DFT results

With DFT-PBE, we obtain for NaLi₃TiSe₄ in P4̄3m, #215 an average electronic part of the relative permittivity of 3.951, a long-wavelength index of refraction (isotropic average) of 1.988 and a Δn (ne − no) of 0.000.
With MEAM (force field), we obtain for MoPt2-type VNi₂(001) (3.8 Å thick film) a specific surface energy of 2.43 J/m².
Calculations on a nanosheet of WMoSe₄ in Pmma, #51 (2-layer slab) with PBE+D3(BJ) yield a hole effective mass (harmonic mean over directions) of 1.270 m_0.
With SevenNet-l3i5 (machine-learned potential), we obtain for InTiF₄ in P4̄3m, #215 a volume per atom of 30.7 Å3/atom.
With PBE0@PBE, we obtain for tetragonal TlSe(101) in I4/mcm, #140 (10.8 Å thick film) an ionization energy of 5.64 eV.
Calculations on RuNiAl₃(110) in I4mm, #107 (4.3 Å thick film) with DFT (r2SCAN) yield a specific surface energy of 1.80 J/m².
Calculations on Fe incorporated on the Sn sublattice (Fe_{Sn}) in pyrite-type SnO₂ in Pa3̄, #205 (1 out of 8) with DFT-PBE yield a theoretical energy separation between the highest filled and lowest empty states of 0.068 eV.
Calculations on a neutral vacant La site (Va_{La}) in LaBeSbO in P4/nmm, #129 (32 atoms/cell) with DFT-PBE (remark: doubtful) yield a total spin magnetic moment of the cell of 0.334 μ_B and a maximum spin magnetic moment on a single atom of 0.016 μ_B.